Calculated properties

With hybrid DFT (HSE06), we obtain for a substitutional platinum dopant in cubic diamond (C) (charge -1, spin 3/2, about Td symmetry, nucleus: C with 4 C at 1.52 to 1.54 Å, 5.06 Å from the atom with the most spin, mean of 12 alike) a ¹³C isotropic hyperfine parameter a_iso of 1.64 MHz, a dipolar ¹³C hyperfine coupling constant T (A∥ = a_iso + 2T) of 0.35 MHz, a site spin magnetisation (Voronoi-cell integration) of 0.006 electrons, a site-projected net spin of s character (PAW sphere) of 0.001 electrons and a local p-channel spin population (PAW-sphere projection) of 0.004 electrons. With TASK, we obtain for C on Si's site with added H near the interface of pseudomorphic Si0.75Ge0.25 on Si(001) (z = 3.4 Å into Si, with z = 0 at interface 1) (remark: one site in one model; one charge is only metastable; the same calculation in HSE06 missed its lab check) an ε(+1/0) − E_VBM, Si0.75Ge0.25 of -0.24 eV. Calculations on bismuth replacing sulfur in CdI2-type HfS2 with DD-RSH-CAM (remark: spin-orbit coupling matters here, and is left out; this method missed its lab check) yield a transition level ε(4+/3+) measured from the VBM of 0.61 eV, a transition level ε(4+/3+) measured down from the CBM of 1.46 eV, a transition level ε(3+/+) measured from the VBM of 1.08 eV and a transition level ε(3+/+) measured down from the CBM of 0.98 eV. With rev-vdW-DF2//r2SCAN+rVV10, we obtain for the etch step (*N)2(*NH)SiCl + HF(g) → (*N)(*NH)SiClF + *NH (HF breaking the Si-N back bond (to *N)) on Cl/NH-terminated β-Si3N4(0001) (6.0 Cl/nm², 6.0 NH/nm²) (periodic slab with a lateral area of 1.50 nm²) (remark: not checked against measurements) an adsorption energy of the pre-reaction complex (negative if exothermic) of -0.16 eV, an E(product) − E(separated reactants) of 0.13 eV and a reaction energy at the most favourable site found (product relative to separated reactants) of 0.03 eV. Calculations on a Si monomer on Ru(10-10) with DFT-PBEsol (remark: not checked against measurements) yield an adatom adsorption energy, E_ads = E(slab+atom) − E(slab) − E(atom) of -6.629 eV. Calculations on an ordered monolayer of the sulfonic acid C8H18O3S (R-SO3H → RSO3* + H*, R = octyl, H* on a surface anion) on bare rutile SnO2(110) (3.11 molecules per nm², 2 per cell) with r2SCAN+rVV10 on rev-vdW-DF2 geometries (remark: this kind of calculation missed its lab check; sensitive to the slab's thickness; such changes were mostly too negative) yield a change in work function after coating, taken as the vacuum-level step with band bending neglected of -1.31 eV. With DFT (r2SCAN), we obtain for selenium-doped c-BN (F-43m) (Se on 1.56% of N sites, 1.3×10²¹ Se atoms per cm³) (periodically doped with neutral impurities, r2SCAN cell parameters from before doping, excluding SOC) (remark: not checked against measurements) a host-core-aligned shift of the valence band maximum (VBM) with doping of 0.076 eV, a fraction of spectral weight preserved at the valence band edge of 92 %, a projection of the VBM state onto Se of 5.5 %, a host-core-aligned shift of the conduction band minimum (CBM) with doping of -0.129 eV, a Bloch character retained by the conduction band edge of 99 % and a Se character of the CBM of 3.5 %. Calculations on strontium replacing hafnium next to fluorine replacing oxygen in HfO2 in Pca2_1 (charge-state-specific ground-state geometry) with DD-r2SCAN (remark: not checked against measurements) yield a relaxation volume ΔV_rel of the -1 charge state, Fermi energy at the valence band edge of 13.1 Å3, a V_rel (q = -1, E_F = CBM) of 11.3 Å3, a change in formation energy per unit tensile biaxial strain in the (001) plane for charge state -1 with the Fermi level at the valence band maximum of -244 meV/% and a strain sensitivity of the charged-state formation energy at the VBM, q = -1, uniaxial tensile stress along [100], signed per unit tensile strain of -57 meV/%. With ωB97M(2) with measured sublimation enthalpies and rev-vdW-DF2's formation energy of the solid, we obtain for the reaction Cu(hfac)(vtms)(g) + 11/6 [AlH(CH3)2]3(g) → CuAl2(s) + AlH2(hfac)(g) + 5/2 Al(CH3)3(g) + vtms(g) + 7/2 CH4(g) (hfac: hexafluoroacetylacetonate, vtms: vinyltrimethylsilane, SiC5H12) (remark: the same calculation in ωB97M-V missed its lab check) a reaction enthalpy ΔH at T = 298 K of -1.03 eV. With optB88-vdW//rev-vdW-DF2, we obtain for the reaction Ta(NH3)(Cp)* → Ta(NH2)(Cp)* + H* on N-terminated ε-TaN(10-11) (remark: this method puts whole depositions too far uphill) a reaction energy for separately adsorbed reactants and products of -1.54 eV. With PBEsol on HSE06 geometries, we obtain for an O vacancy with added H (charge -1; 0.9 Å into the amorphous SiO2 from the interface at the Ga face (0001) of GaN; nearest its centre are H at 0.0 Å, Ga at 1.5 Å and O at 2.5 Å) in a stack of polar-oriented GaN with SiO2 overlayers (remark: atoms' shifts narrowly missed their lab check; one small model of the interface; atoms move off their sites) a defect-induced Si 2p XPS binding energy shift in the initial-state approximation for the one atom of the higher-valued of 2 types located 2.9 Å from the center of the defect of -0.30 eV, a defect-induced initial-state ΔE_B(N 1s) for one atom at a distance of 3.0 Å from the defect center of -0.54 eV, a mean defect-induced chemical shift of the oxygen 1s binding energy (initial state, 2 atoms at 3.4 Å from the defect centre) of -0.39 eV, an initial-state Ga 2p core-electron binding energy shift (ΔCEBE) induced by the defect on one atom lying 3.5 Å from its centre, the lower in value of 2 classes at that radius of -1.01 eV, a defect-induced Ga 2p XPS binding energy shift in the initial-state approximation for the one atom of the higher-valued of 2 types located 3.5 Å from the center of the defect of -0.50 eV and a defect-induced initial-state ΔE_B(O 1s) for one atom at a distance of 3.6 Å from the defect center of -0.32 eV. With RPBE + harmonic transition-state theory on rescaled rev-vdW-DF2 geometries and vibrations, we obtain for outward diffusion of B at the Al/Rh-terminated RhAl(110) surface (1.3 B atoms/nm², from its most stable site up to 2.15 Å deep to that on the surface) (remark: not checked against measurements; run without spin, though it may be magnetic) a log₁₀(k/s⁻¹) at 200 °C of 12.2, a log₁₀(k/s⁻¹) at 300 °C of 12.3 and a log₁₀(k/s⁻¹) at 400 °C of 12.4. With r2SCAN ΔSCF on HSE06 geometries, we obtain for an O atom (bonded to 1 W at 1.78 Å and 1 Zn at 2.15 Å with an angle of 102°; bonded to the added W; 6.3 Å into the amorphous In3GaZn2O8 from the other interface) at W on In's site with added H (charge +3; spin moment 1 μB; 7.0 Å into the amorphous In3GaZn2O8 from the interface) in a stack of amorphous Al2O3 film on amorphous In3GaZn2O8 (remark: atoms' shifts narrowly missed their lab check; one small model of the interface; the mean of any spin-split line; includes a wider rearrangement of the stack) an O 1s core-level shift with respect to the mean binding energy in the interior of a-In3GaZn2O8 without the defect of 1.06 eV. Calculations on an O atom (bonded to 1 Ga at 1.86 Å, 1 Hf at 2.08 Å and 1 In at 2.12 Å; 2.1 Å from the defect's centre; 1.8 Å into the amorphous InGa3Zn2O8 from the interface) at a Ga vacancy with added 3 H (charge +3; spin moment 1 μB; 2.4 Å into the amorphous InGa3Zn2O8 from the interface) in a stack of amorphous HfO2 on amorphous InGa3Zn2O8 with PBEsol ΔSCF on HSE06 geometries (remark: atoms' shifts narrowly missed their lab check; one small model of the interface; includes a wider rearrangement of the stack; an unsure alignment; atoms move off their sites) yield an initial-state contribution to the O 1s core-level shift relative to the same atom without the defect of 0.70 eV and a final-state contribution to the O 1s core-level shift relative to the same atom without the defect of -0.06 eV. With rev-vdW-DF2, we obtain for the bond scission of adsorbed CH3N(CH2)CH2 that gives CH3N(CH)CH2* and H* on platinum (111) (remark: this method missed its lab check) a forward activation barrier from the adsorbed reactant of 0.85 eV. Calculations on cleavage along the (111) plane of MgO in Fm-3m (stepped cut, 5.93 Å × 5.93 Å cell with a cell angle of 60°) with HSE06 on r2SCAN geometries (remark: not checked against measurements; may depend on the slab's thickness) yield a relaxed work of separation W_sep for the lowest-energy structure found with r2SCAN (both surfaces combined) of 4.85 J/m2.